Calculated properties

baddeleyite-type hafnium(IV) oxide, Hf_i defect, charge -1, spin 1/2, about C1 symmetry, nucleus: Hf with 7 O at 2.12 to 2.28 Å and 1 Hf at 2.65 Å, 2.65 Å from the atom with the most spin
functional: HSE06
remark: hardly checked against measurements for such a metal; the orbital term is left out, and may be large; the isotropic part lacks core polarization
principal ¹⁷⁷Hf hyperfine value (smallest in size): 56.2 MHz
principal ¹⁷⁷Hf hyperfine value (middle in size): 61.2 MHz
principal ¹⁷⁷Hf hyperfine value (largest in size): 92.2 MHz